Relaxed structures from a DFT study of Al(CH3)3I adsorbed on Al/Cu-terminated θ-CuAl2(101)

They can include metastable forms and reference structures, such as a clean host or a free molecule. Learned potentials proposed many of the starting structures, and made any amorphous part.

A slab (Al49C3Cu24H9I), relaxed in rev-vdW-DF2 with the first 30 atoms held:
86
Lattice="12.0884 0 0 -3.0221 11.6434 0 0 0 25" pbc="T T F"
Al 3.979 2.763 6
Al 10.023 2.763 6
Al 0.957 6.644 6
Al 7.001 6.644 6
Al -2.065 10.525 6
Al 3.979 10.525 6
Cu 0 1.254 6.348
Cu 6.044 1.254 6.348
Cu 3.022 5.135 6.348
Cu 9.066 5.135 6.348
Cu 0 9.016 6.348
Cu 6.044 9.016 6.348
Al 0.957 3.626 6.696
Al 7.001 3.626 6.696
Al 3.979 7.507 6.696
Al 10.023 7.507 6.696
Al 0.957 11.388 6.696
Al 7.001 11.388 6.696
Al 2.065 1.235 7.896
Al 8.11 1.235 7.896
Al -0.957 5.116 7.896
Al 5.088 5.116 7.896
Al 2.065 8.997 7.896
Al 8.11 8.997 7.896
Cu 3.022 3.607 8.244
Cu 9.066 3.607 8.244
Cu 0 7.488 8.244
Cu 6.044 7.488 8.244
Cu 3.022 11.369 8.244
Cu 9.066 11.369 8.244
Al 5.078 2.088 8.597
Al 11.111 2.069 8.594
Al 2.05 5.952 8.608
Al 8.07 5.957 8.587
Al -0.978 9.842 8.588
Al 5.079 9.863 8.587
Al 0.96 3.564 9.748
Al 10.028 7.443 9.749
Al 3.965 7.499 9.682
Al 0.964 11.332 9.74
Al 7.022 3.566 9.78
Al 7.021 11.328 9.763
Cu 9.058 2.031 10.148
Cu -0.018 5.927 10.138
Cu 3.004 9.821 10.136
Cu 9.05 9.798 10.142
Cu 3.007 2.054 10.163
Cu 6.01 5.932 10.191
Al 0.944 0.497 10.511
Al 7.035 0.478 10.488
Al 10.057 4.349 10.501
Al 3.999 4.38 10.528
Al 0.942 8.281 10.494
Al 6.993 8.257 10.519
Al 5.066 1.957 11.62
Al 8.123 5.891 11.554
Al 11.093 1.993 11.674
Al 2.015 5.908 11.652
Al 5.018 9.736 11.688
Al -1.016 9.761 11.665
Cu 3.024 0.422 12.007
Cu 9.104 0.393 12.038
Cu 0.03 4.308 12.018
Cu 2.978 8.233 12.008
Cu 9.099 8.183 12.032
Cu 6.106 4.269 12.07
Al 4.689 6.579 12.232
Al -1.331 6.405 12.349
Al 1.654 10.315 12.343
Al 7.722 2.436 12.364
Al 1.679 2.534 12.355
Al 7.714 10.256 12.351
H 3.086 3.802 13.782
I 5.794 5.686 14.543
C 2.88 3.37 14.782
H 2.111 6.767 14.824
H 3.451 2.439 14.903
H 1.801 3.168 14.897
C 2.288 6.482 15.875
Al 3.377 4.85 16.049
H 1.295 6.327 16.333
H 2.743 7.35 16.378
H 5.057 3.588 17.577
C 4.286 4.361 17.723
H 4.764 5.226 18.209
H 3.556 3.952 18.443

A slab (Al49C3Cu24H9I), relaxed in rev-vdW-DF2 with the first 30 atoms held:
86
Lattice="12.0884 0 0 -3.0221 11.6434 0 0 0 25" pbc="T T F"
Al 3.979 2.763 6
Al 10.023 2.763 6
Al 0.957 6.644 6
Al 7.001 6.644 6
Al -2.065 10.525 6
Al 3.979 10.525 6
Cu 0 1.254 6.348
Cu 6.044 1.254 6.348
Cu 3.022 5.135 6.348
Cu 9.066 5.135 6.348
Cu 0 9.016 6.348
Cu 6.044 9.016 6.348
Al 0.957 3.626 6.696
Al 7.001 3.626 6.696
Al 3.979 7.507 6.696
Al 10.023 7.507 6.696
Al 0.957 11.388 6.696
Al 7.001 11.388 6.696
Al 2.065 1.235 7.896
Al 8.11 1.235 7.896
Al -0.957 5.116 7.896
Al 5.088 5.116 7.896
Al 2.065 8.997 7.896
Al 8.11 8.997 7.896
Cu 3.022 3.607 8.244
Cu 9.066 3.607 8.244
Cu 0 7.488 8.244
Cu 6.044 7.488 8.244
Cu 3.022 11.369 8.244
Cu 9.066 11.369 8.244
Al 5.059 2.081 8.589
Al 11.133 2.073 8.63
Al 2.048 5.959 8.595
Al 8.064 5.951 8.595
Al -0.991 9.831 8.578
Al 5.072 9.859 8.582
Al 0.968 3.61 9.745
Al 3.965 7.494 9.691
Al 10.015 7.45 9.746
Al 0.974 11.309 9.695
Al 7.015 3.558 9.766
Al 7.014 11.324 9.766
Cu 9.059 2.033 10.146
Cu -0.037 5.944 10.119
Cu 3.008 9.809 10.143
Cu 9.042 9.801 10.143
Cu 2.983 2.057 10.184
Cu 5.997 5.921 10.194
Al 0.938 0.494 10.532
Al 7.06 0.455 10.486
Al 3.972 4.37 10.516
Al 10.017 4.379 10.485
Al 0.954 8.272 10.491
Al 6.983 8.264 10.512
Al 5.091 1.941 11.545
Al 8.087 5.89 11.589
Al 11.073 2.026 11.705
Al 1.968 5.896 11.658
Al -1.021 9.723 11.65
Al 5.02 9.731 11.693
Cu 3.056 0.354 11.921
Cu 9.105 0.404 12.047
Cu -0.038 4.34 11.986
Cu 2.992 8.209 12.023
Cu 9.074 8.182 12.033
Cu 6.076 4.267 12.066
Al 4.617 6.476 12.238
Al 7.726 2.458 12.346
Al 1.673 2.624 12.302
Al -1.35 6.423 12.342
Al 7.7 10.255 12.348
Al 1.665 10.276 12.353
H 3.443 3.321 13.727
C 2.552 2.847 14.18
H 2.67 1.821 14.552
H 1.852 3.499 14.711
I 5.535 5.317 14.782
H 5.651 1.499 14.912
Al 4.028 3.278 15.84
C 5.234 1.74 15.903
H 4.709 0.841 16.267
H 6.083 1.924 16.58
H 2.44 4.969 16.968
C 2.996 4.077 17.295
H 2.266 3.357 17.7
H 3.651 4.383 18.125

A slab (Al49C3Cu24H9I), relaxed in rev-vdW-DF2 with the first 30 atoms held:
86
Lattice="12.0884 0 0 -3.0221 11.6434 0 0 0 25" pbc="T T F"
Al 3.979 2.763 6
Al 10.023 2.763 6
Al 0.957 6.644 6
Al 7.001 6.644 6
Al -2.065 10.525 6
Al 3.979 10.525 6
Cu 0 1.254 6.348
Cu 6.044 1.254 6.348
Cu 3.022 5.135 6.348
Cu 9.066 5.135 6.348
Cu 0 9.016 6.348
Cu 6.044 9.016 6.348
Al 0.957 3.626 6.696
Al 7.001 3.626 6.696
Al 3.979 7.507 6.696
Al 10.023 7.507 6.696
Al 0.957 11.388 6.696
Al 7.001 11.388 6.696
Al 2.065 1.235 7.896
Al 8.11 1.235 7.896
Al -0.957 5.116 7.896
Al 5.088 5.116 7.896
Al 2.065 8.997 7.896
Al 8.11 8.997 7.896
Cu 3.022 3.607 8.244
Cu 9.066 3.607 8.244
Cu 0 7.488 8.244
Cu 6.044 7.488 8.244
Cu 3.022 11.369 8.244
Cu 9.066 11.369 8.244
Al 5.048 2.076 8.587
Al 11.116 2.071 8.608
Al 2.057 5.981 8.587
Al 8.088 5.961 8.588
Al 5.067 9.831 8.594
Al -0.966 9.85 8.597
Al 0.943 3.618 9.683
Al 7.006 3.562 9.749
Al 10.03 7.451 9.74
Al 7.004 11.327 9.748
Al 3.999 7.446 9.763
Al 0.978 11.329 9.78
Cu 9.048 2.045 10.138
Cu -0.017 5.94 10.136
Cu 6.028 5.917 10.142
Cu 3.014 9.794 10.148
Cu 2.987 2.051 10.191
Cu 9.051 9.817 10.164
Al 0.977 0.499 10.528
Al 7.035 0.467 10.501
Al 3.971 4.376 10.519
Al 10.009 4.4 10.494
Al 0.992 8.24 10.488
Al 6.989 8.259 10.511
Al 5.101 2.01 11.553
Al -0.978 9.719 11.619
Al 11.08 2.027 11.653
Al 1.996 5.854 11.688
Al 8.051 5.88 11.665
Al 5.05 9.755 11.674
Cu 9.096 0.427 12.018
Cu 6.078 4.302 12.032
Cu -0.043 4.352 12.009
Cu 3.061 8.155 12.038
Cu 9.069 8.184 12.007
Cu 3.084 0.387 12.069
Al 1.667 2.697 12.232
Al 7.735 2.524 12.348
Al -1.368 6.434 12.343
Al 4.692 6.375 12.351
Al 1.678 10.197 12.364
Al 7.724 10.297 12.355
H -2.959 11.568 13.777
I 2.776 1.801 14.541
C 8.924 11.127 14.772
H 11.197 2.883 14.854
H -2.598 10.191 14.884
H 7.844 10.932 14.891
C 11.375 2.585 15.901
Al 0.37 0.947 16.052
H 10.382 2.428 16.359
H -0.255 3.445 16.413
H -0.966 11.302 17.549
C 1.291 0.433 17.712
H 1.778 1.289 18.205
H 0.565 0.02 18.433

A slab (Al49C3Cu24H9I), relaxed in rev-vdW-DF2 with the first 30 atoms held:
86
Lattice="12.0884 0 0 -3.0221 11.6434 0 0 0 25" pbc="T T F"
Al 3.979 2.763 6
Al 10.023 2.763 6
Al 0.957 6.644 6
Al 7.001 6.644 6
Al -2.065 10.525 6
Al 3.979 10.525 6
Cu 0 1.254 6.348
Cu 6.044 1.254 6.348
Cu 3.022 5.135 6.348
Cu 9.066 5.135 6.348
Cu 0 9.016 6.348
Cu 6.044 9.016 6.348
Al 0.957 3.626 6.696
Al 7.001 3.626 6.696
Al 3.979 7.507 6.696
Al 10.023 7.507 6.696
Al 0.957 11.388 6.696
Al 7.001 11.388 6.696
Al 2.065 1.235 7.896
Al 8.11 1.235 7.896
Al -0.957 5.116 7.896
Al 5.088 5.116 7.896
Al 2.065 8.997 7.896
Al 8.11 8.997 7.896
Cu 3.022 3.607 8.244
Cu 9.066 3.607 8.244
Cu 0 7.488 8.244
Cu 6.044 7.488 8.244
Cu 3.022 11.369 8.244
Cu 9.066 11.369 8.244
Al 5.043 2.07 8.595
Al 11.113 2.077 8.591
Al 2.051 5.979 8.584
Al 8.076 5.951 8.578
Al -0.986 9.84 8.59
Al 5.091 9.839 8.633
Al 0.94 3.613 9.688
Al 6.993 3.569 9.748
Al 10.04 7.429 9.702
Al 3.993 7.444 9.765
Al 0.972 11.317 9.759
Al 7.022 11.369 9.756
Cu 9.027 2.064 10.119
Cu -0.013 5.93 10.141
Cu 6.02 5.917 10.144
Cu 3.013 9.795 10.149
Cu 2.975 2.043 10.193
Cu 9.033 9.815 10.183
Al 0.953 0.489 10.518
Al 6.995 0.497 10.482
Al 3.962 4.382 10.512
Al 10.02 4.396 10.489
Al 1.006 8.224 10.487
Al 6.983 8.245 10.527
Al 5.065 2.006 11.589
Al 11.049 2.031 11.626
Al -0.967 9.702 11.574
Al 8.045 5.839 11.655
Al 1.997 5.851 11.691
Al 5.027 9.785 11.699
Cu 9.094 8.117 11.932
Cu 3.055 0.378 12.044
Cu 9.038 0.454 11.976
Cu -0.028 4.333 12.021
Cu 6.052 4.297 12.035
Cu 3.058 8.164 12.045
Al 1.62 2.618 12.242
Al 7.716 2.534 12.342
Al 4.678 6.373 12.348
Al 7.708 10.332 12.301
Al -1.357 6.396 12.353
Al 1.671 10.213 12.35
H -2.974 11.545 13.748
C 8.503 10.732 14.186
H 9.052 9.87 14.573
H 7.583 11.019 14.713
I 2.507 1.472 14.771
H 10.922 2.434 14.99
Al 0.212 0.433 15.853
C 11.041 1.924 15.96
H 10.041 1.586 16.279
H 11.383 2.68 16.685
H -1.464 10.14 16.899
C -2.209 10.863 17.263
H 9.03 10.29 17.671
H -1.753 11.417 18.098

A slab (Al49C3Cu24H9I), relaxed in rev-vdW-DF2 with the first 30 atoms held:
86
Lattice="12.0884 0 0 -3.0221 11.6434 0 0 0 25" pbc="T T F"
Al 3.979 2.763 6
Al 10.023 2.763 6
Al 0.957 6.644 6
Al 7.001 6.644 6
Al -2.065 10.525 6
Al 3.979 10.525 6
Cu 0 1.254 6.348
Cu 6.044 1.254 6.348
Cu 3.022 5.135 6.348
Cu 9.066 5.135 6.348
Cu 0 9.016 6.348
Cu 6.044 9.016 6.348
Al 0.957 3.626 6.696
Al 7.001 3.626 6.696
Al 3.979 7.507 6.696
Al 10.023 7.507 6.696
Al 0.957 11.388 6.696
Al 7.001 11.388 6.696
Al 2.065 1.235 7.896
Al 8.11 1.235 7.896
Al -0.957 5.116 7.896
Al 5.088 5.116 7.896
Al 2.065 8.997 7.896
Al 8.11 8.997 7.896
Cu 3.022 3.607 8.244
Cu 9.066 3.607 8.244
Cu 0 7.488 8.244
Cu 6.044 7.488 8.244
Cu 3.022 11.369 8.244
Cu 9.066 11.369 8.244
Al 5.064 2.078 8.585
Al 11.122 2.1 8.585
Al 2.047 5.948 8.596
Al 8.099 5.969 8.595
Al -0.997 9.839 8.586
Al 5.074 9.836 8.607
Al 7.009 3.567 9.73
Al 3.977 7.454 9.74
Al 0.961 11.325 9.749
Al 6.991 11.381 9.691
Al 0.977 3.563 9.763
Al 10.044 7.45 9.778
Cu 3.006 2.037 10.141
Cu 9.049 2.055 10.139
Cu -0.004 5.912 10.143
Cu 3.002 9.809 10.135
Cu 6.024 5.94 10.168
Cu 9.028 9.813 10.195
Al 0.947 0.496 10.52
Al 6.989 0.515 10.495
Al 10.072 4.349 10.486
Al 3.962 4.385 10.517
Al 0.985 8.233 10.501
Al 7.018 8.258 10.522
Al 8.105 5.832 11.59
Al -0.947 9.775 11.555
Al 5.029 1.998 11.66
Al 11.065 1.971 11.69
Al 2.029 5.881 11.682
Al 5.018 9.78 11.667
Cu 3.054 0.422 12.032
Cu 9.024 0.466 12.016
Cu 0.044 4.276 12.039
Cu 6.047 4.3 11.987
Cu 3.039 8.194 12.018
Cu 9.133 8.15 12.072
Al 7.663 10.404 12.24
Al 7.699 2.553 12.341
Al 4.719 6.464 12.349
Al 1.685 10.286 12.346
Al 1.669 2.493 12.351
Al -1.33 6.323 12.355
H 6.435 7.262 13.71
I 8.807 9.479 14.559
H 5.585 6.016 14.739
C 5.894 7.071 14.658
H 5.042 7.752 14.779
H 8.987 5.657 14.961
C 8.757 5.991 15.988
Al 7.351 7.367 16.028
H 9.701 6.325 16.447
H 8.427 5.096 16.545
H 6.283 9.284 17.407
C 6.884 8.391 17.638
H 7.773 8.721 18.197
H 6.286 7.767 18.324
